Calculated properties

Compound & Space group & System & Method & Remark & Result \\
\hline
amorphous phase of In-Ga-Zn-O with 1:4:1 cation stoichiometry & - & O atom (bonded to 2 Ga and 1 Zn; 3.75 Å from the defect) at interstitial H (charge -1; as a hydroxyl; nearest metals Ga at 2.4 Å, Zn at 2.4 Å, Ga at 2.5 Å, Ga at 2.5 Å and In at 2.8 Å) & HSE06 on r2SCAN geometries & such values missed their lab check; a learned potential made the glass; metals trap two of the electrons, and in HSE06 such forms are almost never as stable as charge +1 & ¹⁷O quadrupole coupling constant (C_Q) 5.31 MHz \\
ordinary near-interfacial Si–Si bond in a SiO$_{2}$-on-Si$_{0.75}$Ge$_{0.25}$(001) stack (Si$_{0.75}$Ge$_{0.25}$ strained to a$_{∥}$ = a_Si) & - & 1.5 Å into the Si0.75Ge0.25 from interface 1, total charge 0, reaction: Si-Si + HF → Si-F + H-Si & HISS & one path at one site in one model; not checked against measurements & initial-state energy relative to the isolated neutral site and gas-phase HF 1.63 eV; E$_{FS}$ relative to neutral site + HF(g) -0.16 eV \\
ScPtGa & Pnma, orthorhombic & - & r2SCAN + SOC & not checked against measurements & EPC constant λ 0.483; a-axis transport EPC constant 0.576; transport electron-phonon coupling constant λ$_{tr}$ along b 0.480; transport electron-phonon coupling constant λ$_{tr}$ along c 0.475; ω$_{log}$ 10.8 meV \\
α-aluminum(III) oxide & - & Zn substituting for Al next to a Cu interstitial defect, energetically preferred configuration in each charge state & HSE06 & not checked against measurements & lowest principal elastic dipole moment at charge 0 (positive sign: defect expands the lattice) 25.1 eV; median of the three elastic dipole tensor eigenvalues for the defect with charge 0 (positive when the crystal tends to expand) 25.1 eV; highest principal component of the elastic dipole tensor, P$_{max}$ (charge state 0, positive for expansion of the host) 27.0 eV \\
NH$_{2}$NH adsorbed on the (0001) face of ruthenium after preadsorption of 1.9 C5H4CH3 groups per nm² & - & lateral cell area: 1.59 nm² & rev-vdW-DF2 & this method missed its lab check on clean surfaces & formation energy (reference species: NH$_{3}$(g), H$_{2}$(g)) 0.44 eV \\
hydroxylated wurtzite ZnO(0001), with 5.6 bridging OH per nm² & - & O atom (bonded to C, and to 2 Zn of the surface) of intact adsorbed hexafluoroacetylacetone (enol), coverage 0.92 per nm² & r2SCAN ΔSCF on r2SCAN+rVV10 geometries & not checked against measurements; the slab has an unscreened polarization field; a bond of the surface opens & O 1s chemical shift relative to O bonded to C in gas-phase Hhfac -4.38 eV; initial-state part of the O 1s shift (relative to O bonded to C in gaseous Hhfac) -2.87 eV; final-state shift ΔE$_{f}$ of the O 1s level relative to O bonded to C in gaseous 1,1,1,5,5,5-hexafluoro-2,4-pentanedione -1.51 eV \\
zinc-blende GaP & F-43m & Si on P's site, net spin 1 μB at charge 0 and 0 μB at charge -1 & DD-r2SCAN & such values missed their lab check & effective phonon energy at charge 0, 0/-1 configuration coordinate 18 meV; structural relaxation energy of the q = -1 state from the atomic positions of the q = 0 state 0.10 eV; electron–phonon coupling strength (Huang–Rhys factor) in charge state -1, from the geometry of charge state 0 3.7; effective phonon energy at charge -1, 0/-1 configuration coordinate 25 meV; PL band width W(0 K) for electron capture by the 0 state 0.15 eV \\
an α-In2Se3-type monolayer of AlGaSe3 (Se-Al-Se-Ga-Se from the bottom) & - & the polar form is the one with its fourfold metal below, in the reversed form with its fourfold metal above, on the polar form's lattice & r2SCAN+rVV10 & not checked against measurements & shortest Al-Se bond distance (Al coordination number 6) 2.49 angstrom; d$_{max}$(Al–Se) for 6-coordinated Al 2.67 angstrom; shortest Ga-Se bond distance (Ga coordination number 4) 2.33 angstrom; d$_{max}$(Ga–Se) for 4-coordinated Ga 2.45 angstrom \\
amorphous In-Ga-Zn oxide (In:Ga:Zn = 5:1:3) & - & In atom (bonded to 5 O; 3.99 Å from the defect) (the lower in shift of 2 such) at an O vacancy holding two H (charge 0; as two H on metals; the missing O was bonded to 2 In and 2 Zn; nearest metals In at 2.1 Å, Zn at 2.3 Å, In at 2.4 Å, Zn at 2.6 Å and Zn at 3.7 Å) & r²SCAN & not checked against measurements; a learned potential made the glass; with the core hole its sign may differ & initial-state In 1s core-level shift (CLS) from the mean In binding energy in the defect-free film -0.12 eV; ΔE$_{B}$(In 1s, initial state) with respect to the same site in the defect-free cell -0.27 eV \\
excess nitrogen atom in a-Ta$_{50}$Si$_{20}$N$_{30}$ & - & averaged over cells & r²SCAN & not checked against measurements; the glass itself settled at a site, which makes this unsure; a learned potential made the glass & ZPE contribution to the solution energy at the most stable site, referenced to N$_{2}$ molecules in the gas phase 0.03 eV \\
HCOO on the hfac-covered Rh(111) surface (1.3 hfac nm⁻²) & - & 1.57 nm² cell, hfac: hexafluoroacetylacetonate & optB88-vdW//rev-vdW-DF2 & the same calculation in rev-vdW-DF2 missed its lab check on clean surfaces & reaction energy to form it from the gases H$_{2}$O, CH$_{4}$ and H$_{2}$ 0.84 eV \\
zinc-blende BP & F-43m & Ca on B's site, with the pure elements as reservoirs & rev-vdW-DF2 with HSE06 band edges & not converged with the cell's size; not checked against measurements & ΔH$_{f}$ (E$_{F}$ = E$_{VBM}$ + E$_{g}$/2) 5.32 eV; energetically most favorable charge state, Fermi level halfway between VBM and CBM 0.00 e \\
4H-carborundum & P6$_{3}$mc, hexagonal & vanadium substituting for Si next to a F interstitial defect, 4H polytype, charge -2, spin 1, on the hexagonal site of Si, about Cs symmetry, nucleus: C with 3 Si at 1.81 to 1.88 Å and 1 V at 2.08 Å, 2.08 Å from the atom with the most spin, mean of 3 alike & r2SCAN on HSE06 geometries & - & Voronoi spin population of the atom -0.012 electrons \\
amorphous HfAl$_{2}$O$_{5}$ network & - & reaction Hf-O + H2 → Hf-H + H-O of one molecule with one Hf-O bond, one 2.09 Å bond, chosen for its low-lying saddle point, between the attacked Hf (bonded to 6 O) and the leaving O (bonded to 2 Al and 1 Hf, at 99° and 111° to the bond) & PBE0-D3(BJ) on r2SCAN+rVV10 geometries & barely checked against measurements; a learned potential made the glass; other bonds change too; probably about 0.2 eV too low, to judge by coupled cluster on molecules; the search is unsure in glasses with a metal; the attacked bond doesn't fully break & TS energy (relative to the isolated molecule and bare glass) 1.19 eV \\
the gas-phase ligand exchange MoHF5 + AlH3 → MoH2F4 + AlH2F & - & - & ωB97X-D3(BJ) & - & r(Al–F) for the bond formed in the second product 1.66 angstrom; second-product Mayer bond order for the newly created Al–F bond 1.08; Hirshfeld charge on Al in the second product 0.61 e \\
titanium trialuminide & I4/mmm, tetragonal & unsupported nanowire of diameter 0.75 nm with its axis along [001], made, D0₂₂ structure, 24 atoms per repeat, Al$_{18}$Ti$_{6}$ & r²SCAN & partly reconstructed from the ideal cut; magnetic here, unlike the bulk, perhaps spuriously & maximum atomic magnetic moment 1.59 μ_B; algebraically smallest magnetic moment on any atom (largest moment defined as positive) -1.48 μ_B; net total of the atom-resolved magnetic moments (24-atom cell) 2.89 μ_B \\
[Pd(C$_{10}$H$_{12}$N$_{2}$O$_{8}$)]2- in aqueous media & - & square planar, singlet, ligand bound by 2 amine N and 2 carboxyl O; ligand, in any protonation state: ethylenediaminetetraacetate & B3LYP-D4/C-PCM with no outer waters & - & shortest amine N–Pd bond 2.035 angstrom; maximum Pd–N_amine distance 2.041 angstrom; minimum Pd–O_carboxyl bond distance 2.049 angstrom; longest Pd–O(carboxyl) bond length 2.068 angstrom \\
α-quartz silicon(IV) oxide & - & Mg substituting for Si next to P substituting for Si, total magnetic moment 1 μB for q = 0 and 0 μB for q = -1 & DD-r2SCAN & such barriers missed their lab check, and real ones can be far lower & Marcus activation energy for hole capture by the defect in charge state -1 0.90 eV \\
gas-phase ion-pair formation e⁻ + ScCp2H → ScCpH⁺ + Cp⁻ + e⁻ & - & - & ωB97M-V//ωB97X-D3(BJ) & not checked against measurements & 0 K thermochemical threshold energy 8.48 eV \\
the product complex of the gas-phase abstraction Al(CH3)3 + NH2 → Al(CH2)(CH3)2 + NH3 & - & doublet & ωB97X-D3(BJ) & - & ΔS with respect to the free reactants at 298 K and 1 bar -133.8 J/(mol K); Al···N separation in the additional bonding contact between the reactants 2.09 angstrom; order of the additional aluminum-nitrogen bond between the two reacting species from Mayer analysis 0.47; net Hirshfeld charge on the first reactant moiety -0.15 e; summed atomic spin populations Σρ_spin of the reactant 1 fragment 0.98 \\
IrSi & Pnma & Mn migration by the vacancy mechanism, on Ir's site, paired with a vacancy of Ir, axes b < a < c & RPBE on r2SCAN geometries & not checked against measurements; activation energies built on it missed their lab check & E$_{m}$ along [010] 2.43 eV; upper bound on the 3D migration barrier 2.75 eV; energy of the highest solute–vacancy exchange transition state above the lowest-energy solute–vacancy pair 2.43 eV \\
amorphous In-Ga-Zn oxide (In:Ga:Zn = 4:1:1) & - & In atom (bonded to 4 O; to 6 O without the defect; 2.71 Å from the defect) at an O vacancy holding one H (charge -1; as H on metal; the missing O was bonded to 4 In; nearest metals In at 1.6 Å, In at 2.0 Å, In at 2.3 Å, In at 2.7 Å and In at 3.8 Å) & r²SCAN & such values missed their lab check, which had only other elements; a learned potential made the glass; it may ionize in a larger cell; metals trap two of the electrons, and in HSE06 such forms are almost never as stable as charge +1 & ¹¹⁵In C_Q -165 MHz; asymmetry η$_{Q}$ of the quadrupole coupling tensor 0.81 \\
•Ga≡N3 defect near the interface of SiO$_{2}$ on polar-face Al$_{0.25}$Ga$_{0.75}$N & - & 0.6 Å into the Al0.25Ga0.75N from interface 1, the metal face, (0001), of Al0.25Ga0.75N against SiO2, total charge 0, reaction: among the atoms of Ga-H + NH3, a step that breaks Ga-H, Ga-O and N-H and forms Al-N, Al-H, Ga-O and H-H & r2SCAN+rVV10 + transition-state theory with a kT/h prefactor & one path at one site in one model; a more direct path may be much lower; the H2 is bound to the site; not checked against measurements & log10 of the ZPE-corrected forward rate constant in s⁻¹ at 125 °C -9.8; log10 of the ZPE-corrected forward rate constant in s⁻¹ at 400 °C -0.3; decadic logarithm of the ZPVE-corrected rate constant of the reverse reaction in s⁻¹ at 125 °C 3.3; decadic logarithm of the ZPVE-corrected rate constant of the reverse reaction in s⁻¹ at 400 °C 7.5 \\
pristine GaN(10$\bar{1}$0) & - & ordered monolayer of the thiol C4H10S (R-SH → RS* + H*, R = butyl, H* on a surface anion), molecules packed at 2.43 per nm², 2 to a cell & rev-vdW-DF2 & - & tail gauche bond count 0 per cell; average number of bonds between adsorbate and surface, N$_{b}$ 1.5 per molecule; mean S_ads–Ga_surf bond length 2.41 angstrom \\
Ti5Si3 & P63/mcm & La on Si's site & PBEsol on r2SCAN geometries & not checked against measurements & solution energy of La relative to bulk La and bulk Si 5.29 eV \\
amorphous In-Zn oxide (In:Zn = 5:1) & - & O atom (bonded to 3 In and 1 Zn; 2.91 Å from the defect) at an O vacancy holding one H (charge -1; as H on metal; the missing O was bonded to 4 In; nearest metals In at 1.7 Å, In at 2.4 Å, In at 2.4 Å, In at 2.8 Å and Zn at 3.4 Å) & r²SCAN & not checked against measurements; a learned potential made the glass; metals trap two of the electrons, and in HSE06 such forms are almost never as stable as charge +1; without the cell's charged background, about 0.2 eV higher per unit of positive charge; with the core hole its sign may differ & initial-state O 1s core-level shift (CLS) from the mean O binding energy in the defect-free film -0.12 eV; ΔE$_{B}$(O 1s, initial state) with respect to the same site in the defect-free cell -0.01 eV \\
the aqueous cleavage of the Hf-N bond of HfF3-NHHf(OH)3 (a cluster model of the oxidised surface of a nitride of Hf) by HCl & - & 3 further explicit waters, etchant at 1 mol/L, its parts already together, a path on which the metal first binds the new group & LC-ωPBE-D3(BJ)/SMD//B3LYP-D4 & this method missed its lab check; includes the metal's uptake of water; the metal may hold too few waters; forms with a further bridge, which can be much lower, were left out & ΔG(separated reactants → reactant complex) at 25 °C -201.8 kJ/mol; Gibbs energy of activation Δ‡G for TS1 measured from the isolated reactants (formation of the Hf-Cl bond, 25 °C) -170.2 kJ/mol; Gibbs energy with respect to the infinitely separated reactants of the intermediate with the bond intact and a new group other than water coordinated to the metal at 25 °C -225.6 kJ/mol; Gibbs energy at 25 °C of the second transition state, where the hafnium–nitrogen bond breaks, referenced to infinitely separated reactants -155.3 kJ/mol; relative free energy of the product complex (PC) at 25 °C, with the sum of the isolated reactants set to zero -266.5 kJ/mol \\
rocksalt magnesium monoxide & - & B substituting for Mg next to Li substituting for Mg, charge -1, spin 1/2, about Cs symmetry, nucleus: B with 3 O at 1.51 to 1.58 Å, 1 Li at 2.50 Å and 2 Mg at 2.51 Å, part of the defect and with the most spin & r2SCAN on HSE06 geometries & - & ¹¹B quadrupolar coupling constant C$_{Q}$ -1.49 MHz; Voronoi spin population of the atom 0.648 electrons \\
cluster of 5 Sn atoms on the bare ZrN(100) surface & - & most stable cluster geometry obtained, surface reaction not included & r2SCAN+rVV10 & this method missed its lab check & energy gain per atom on clustering of isolated adatoms (positive if clustering is favorable) -0.20 eV; detachment energy of one atom to an isolated adatom -0.11 eV; energy released per atom on forming the adsorbed cluster from free gas-phase atoms (positive if exothermic) 3.69 eV; splitting energy into 3-atom + 2-atom adsorbed clusters -0.13 eV \\
transition state of the gas-phase protolysis Ru(CH3)Cp(CO)2 + CH3OH → Ru(CH3O)Cp(CO)2 + CH4 & - & step 2 of 2 on the singlet surface & ωB97X-D3(BJ) & - & r_Ru–C (bond cleaved in the reaction) 3.64 angstrom; Mayer bond index of the Ru-C bond that the reaction cleaves 0.03; r_H–O (bond cleaved in the reaction) 2.91 angstrom; Mayer bond index of the H-O bond that the reaction cleaves 0.00; Ru–O distance (bond formed in the reaction) 2.45 angstrom; Ru-O Mayer bond order (bond formed by the reaction) 0.07 \\
N_O near the a-HfO$_{2}$/a-InGaZn$_{4}$O$_{7}$ interface & - & 6.7 Å from interface 1 on the amorphous InGaZn$_{4}$O$_{7}$ side & TASK & one site in one model; the glass itself may hold the carrier; includes a wider rearrangement of the stack; an unsure charge correction; its depth differs with its charge; the same calculation in HSE06 missed its lab check & E$_{t}$ − E$_{v}$ (+5/-1), a-InGaZn$_{4}$O$_{7}$ 0.82 eV \\
HF attack on a Ge(OGeH$_{3}$)$_{2}$(OH)-OGeH$_{3}$ cluster representing GeO$_{2}$ with Ge–O bond rupture in aqueous medium & - & 3 extra explicit H2O, [etchant] = 1 M, associative pathway & ωB97M-V/SMD//B3LYP-D4 & this method missed its lab check & ΔG(separated reactants → reactant complex) at 25 °C 14.8 kJ/mol; Gibbs energy of activation Δ‡G for TS1 measured from the isolated reactants (formation of the Ge-F bond, 25 °C) 45.7 kJ/mol; Gibbs energy change from the separated reactants to the first intermediate (adduct) at 25 °C 24.6 kJ/mol; G(TS2) − G(separated reactants) for H transfer at 25 °C 28.5 kJ/mol; Gibbs energy ΔG of the 2nd intermediate (addition complex) relative to the infinitely separated reactants at 25 °C 7.7 kJ/mol; relative Gibbs energy of intermediate 3 (adduct, 25 °C, separated reactants = 0) 10.5 kJ/mol \\